HSE06 gives the HgAsP(11-20) surface in R3m (5.1 Å thick film) an ionization energy of 4.70 eV.
r2SCAN gives the (100) surface of Sc2Ga3AlN6 in C2/m (13.6 Å film) an ionization energy of 4.30 eV.
r2SCAN gives the WMoSi2C4(11-20) surface in P3m1 (7.7 Å thick film) an ionization energy of 4.83 eV.
HSE06 predicts that the (100) surface of Rb2AsOF5 in I4mm (8.9 Å film) has an ionization energy of 7.34 eV.